Computed values

1. beta-gallium oxide, carbon–vacancy defect pair (C_{O}–V_{O}), charge +1, spin 1/2, on the O site with 3 Ga at a mean 1.91 Å and the O site with 4 Ga at a mean 2.01 Å, about Cs symmetry, nucleus: Ga with 3 O at 1.87 to 1.89 Å and 1 C at 1.94 Å, 1.94 Å from the atom with the most spin: HSE06 (remark: this charge is never the stable one) C_Q(⁶⁹Ga) -40.6 MHz, nuclear quadrupole coupling asymmetry η 0.36, atomic spin population (Voronoi partitioning) 0.018 electrons, s-orbital spin population in the atom's PAW sphere -0.006 electrons, p-projected spin magnetization within the atom's PAW sphere 0.002 electrons, d-projected spin magnetization within the atom's PAW sphere 0.013 electrons
2. gallium nitride, antisite gallium on the nitrogen sublattice (Ga_{N}), charge +1, spin 3/2, about C3v symmetry, nucleus: Ga with 3 N at 1.92 Å and 1 Ga at 2.34 Å, 2.34 Å from the atom with the most spin: DD-PBE0 on HSE06 geometries C_Q(⁶⁹Ga) 37.7 MHz, atomic spin population (Voronoi partitioning) 0.183 electrons
3. InGaZnO4 [P2/m], Hf on In's site next to a vacancy of In, Ga and Zn ordered in rows, charge -1, spin 1/2, on the In site with 6 O at a mean 2.19 Å and the In site with 6 O at a mean 2.19 Å, about C1 symmetry, nucleus: Ga with 5 O at 1.87 to 2.17 Å, 4.8 Å from the atom with the most spin: HSE06 C_Q(⁶⁹Ga) 8.46 MHz, nuclear quadrupole coupling asymmetry η 0.73, atomic spin population (Voronoi partitioning) 0.000 electrons